First-principles data

r²SCAN+rVV10 with HSE06 band edges run on NiAs(10-10) [P6_3/mmc]/ZnAl2S4(110) [Fd-3m] interface (remark: this method failed a lab check: a barrier's change between two metals on one substrate) finished: electron barrier = 1.25 eV, hole barrier = 2.17 eV
r²SCAN with HSE06 band edges run on interface between Sr and Ge(110) finished: electron barrier = 0.699 eV, hole barrier = -0.0467 eV
r²SCAN+rVV10 with HSE06 band edges run on LaAlO3(10−10) (rhombohedral perovskite type)–Ir(001) interface finished: electron barrier = 2.64 eV
r²SCAN+rVV10 with HSE06 band edges run on Pt(111) [Fm-3m]/Sr4P2O(001) [I4/mmm] interface, coincidence cell 2 (remark: this method failed a lab check: a barrier's change between two metals on one substrate) finished: electron barrier = 0.700 eV, hole barrier = 1.21 eV
r²SCAN+rVV10 with HSE06 band edges run on monolayer phosphorene supported on ZrC(100) (remark: this method failed a lab check: a barrier's change between two contacts, against spectra) finished: electron barrier = 0.461 eV, hole barrier = 1.06 eV
r²SCAN+rVV10 with HSE06 band edges run on Au(110) [Fm-3m]/Ca2Ta2O7(110) [Fd-3m] interface (remark: this method failed a lab check: a barrier's change between two metals on one substrate) finished: electron barrier = 1.88 eV, hole barrier = 1.83 eV
r²SCAN+rVV10 with HSE06 band edges run on Ta(110) [Im-3m]/BeO2H2(001) [P2_12_12_1] interface, coincidence cell 3 (remark: this method failed a lab check: a barrier's change between two metals on one substrate) finished: electron barrier = 2.54 eV, hole barrier = 5.06 eV
r²SCAN+rVV10 with HSE06 band edges run on ZrB2(10-11) [P6/mmm]/BaTiF6(01-12) [R-3m] interface (remark: this method failed a lab check: a barrier's change between two metals on one substrate) finished: electron barrier = 0.663 eV, hole barrier = 5.98 eV
r²SCAN+rVV10 with HSE06 band edges run on SmRh(100) [Pm-3m]/InS(010) [Pnnm] interface, coincidence cell 2 (remark: this method failed a lab check: a barrier's change between two metals on one substrate; 4f levels left out) finished: electron barrier = 0.867 eV, hole barrier = 1.02 eV
r²SCAN+rVV10 with HSE06 band edges run on monolayer WSe2 supported on Ru(0001) (remark: this method failed a lab check: a barrier's change between two contacts, against spectra) finished: electron barrier = 0.830 eV, hole barrier = 0.920 eV
r²SCAN+rVV10 with HSE06 band edges run on monolayer WSi2N4 supported on Cd(0001) (remark: this method failed a lab check: a barrier's change between two contacts, against spectra) finished: electron barrier = 0.483 eV, hole barrier = 2.21 eV
r²SCAN+rVV10 with HSE06 band edges run on Co2MnSn(110) [Fm-3m]/C(110) [Fd-3m] interface (remark: this method failed a lab check: a barrier's change between two metals on one substrate) finished: electron barrier = 4.37 eV, hole barrier = 0.940 eV
r²SCAN+rVV10 with HSE06 band edges run on La2O3(0001) (A-type sesquioxide type)–Be(0001) interface finished: electron barrier = 2.37 eV
r²SCAN+rVV10 with HSE06 band edges run on P-6m2 TaN(11-20) on F-43m BN(110) (remark: this method failed a lab check: a barrier's change between two metals on one substrate) finished: electron barrier = 3.90 eV, hole barrier = 1.89 eV
r²SCAN with HSE06 band edges run on interface between Y and AlAs(001) (remark: this method failed a lab check: a barrier's change between two contacts on one III–V crystal; this method failed a lab check: a barrier's change between two nitrides or other such compounds on Si or Ge) finished: electron barrier = 0.359 eV, hole barrier = 1.63 eV
r²SCAN+rVV10 with HSE06 band edges run on Fm-3m Ag(111) on P63/mmc Li3P(0001), fit 2 (remark: this method failed a lab check: a barrier's change between two metals on one substrate) finished: electron barrier = 0.296 eV, hole barrier = 0.989 eV
r²SCAN with HSE06 band edges run on interface between Ti3SiC2 and Si(111) (remark: this method failed a lab check: a barrier's change between two nitrides or other such compounds on Si or Ge) finished: electron barrier = 0.487 eV, hole barrier = 0.632 eV
r²SCAN+rVV10 with HSE06 band edges run on Fe3Al2Si4(001) [Cmcm]/DyCl3(001) [Cmcm] interface (remark: this method failed a lab check: a barrier's change between two metals on one substrate; 4f levels left out) finished: electron barrier = 0.346 eV, hole barrier = 4.44 eV
r²SCAN with HSE06 band edges run on Pt on In2AsP(110) (remark: this method failed a lab check: a barrier's change between two contacts on one III–V crystal; this method failed a lab check: a barrier's change between two nitrides or other such compounds on Si or Ge) finished: electron barrier = 0.0371 eV, hole barrier = 0.714 eV
r²SCAN+rVV10 with HSE06 band edges run on ScGe2(010) [Cmcm]/CeO2(110) [Fm-3m] interface (remark: this method failed a lab check: a barrier's change between two metals on one substrate) finished: electron barrier = 0.717 eV, hole barrier = 2.76 eV
r²SCAN+rVV10 with HSE06 band edges run on TiAl3(112) [I4/mmm]/NiSi3P4(102) [I-42m] interface (remark: this method failed a lab check: a barrier's change between two metals on one substrate) finished: electron barrier = 0.485 eV, hole barrier = 0.428 eV
r²SCAN+rVV10 with HSE06 band edges run on P4/mmm FePt(001) on F-43m CdS(100) (remark: this method failed a lab check: a barrier's change between two metals on one substrate) finished: electron barrier = 0.655 eV, hole barrier = 1.45 eV
r²SCAN+rVV10 with HSE06 band edges run on Au(110) [Fm-3m]/ZnSiAs2(101) [I-42d] interface (remark: this method failed a lab check: a barrier's change between two metals on one substrate) finished: electron barrier = 1.28 eV, hole barrier = 0.414 eV
r²SCAN+rVV10 with HSE06 band edges run on monolayer PdSe2 supported on Ga(010) (remark: the sheet didn't stay whole; this method failed a lab check: a barrier's change between two contacts, against spectra) finished: electron barrier = 0.858 eV, hole barrier = 1.39 eV
r²SCAN+rVV10 with HSE06 band edges run on Ni3Ge(110) [Pm-3m]/YNbO4(010) [C2/c] interface (remark: this method failed a lab check: a barrier's change between two metals on one substrate) finished: electron barrier = 0.834 eV, hole barrier = 4.35 eV
r²SCAN+rVV10 with HSE06 band edges run on MoSi2(001) [I4/mmm]/AgScO2(01-12) [R-3m] interface (remark: this method failed a lab check: a barrier's change between two metals on one substrate) finished: electron barrier = 0.742 eV, hole barrier = 2.78 eV
r²SCAN+rVV10 with HSE06 band edges run on Pt(100) [Fm-3m]/BiOI(001) [P4/nmm] interface (remark: this method failed a lab check: a barrier's change between two metals on one substrate) finished: electron barrier = -0.296 eV, hole barrier = 2.31 eV
r²SCAN+rVV10 with HSE06 band edges run on Nb(110) [Im-3m]/BaMg2Sb2(0001) [P-3m1] interface, coincidence cell 2 (remark: this method failed a lab check: a barrier's change between two metals on one substrate) finished: electron barrier = 0.0643 eV, hole barrier = 1.10 eV
r²SCAN+rVV10 with HSE06 band edges run on TaO2(100) [P4_2/mnm]/Ba2ZnO3(010) [C2/c] interface (remark: this method failed a lab check: a barrier's change between two metals on one substrate) finished: electron barrier = 3.65 eV, hole barrier = 0.819 eV
r²SCAN+rVV10 with HSE06 band edges run on Al(100) [Fm-3m]/AgIn5Se8(001) [P-42m] interface, coincidence cell 2 (remark: this method failed a lab check: a barrier's change between two metals on one substrate) finished: electron barrier = -0.219 eV, hole barrier = 1.40 eV
r²SCAN+rVV10 with HSE06 band edges run on TiRu(110) [Pm-3m]/CuInTe2(110) [I-42d] interface (remark: this method failed a lab check: a barrier's change between two metals on one substrate) finished: electron barrier = 0.0677 eV, hole barrier = 0.764 eV
r²SCAN with HSE06 band edges run on interface between Cu and Ge(001) (remark: this method failed a lab check: a barrier's change between two contacts on one III–V crystal; this method failed a lab check: a barrier's change between two nitrides or other such compounds on Si or Ge) finished: electron barrier = 0.563 eV, hole barrier = 0.0892 eV; vs experimental value: Cu on Ge: Schottky barrier for electrons = 0.52 eV (300 K, n-type)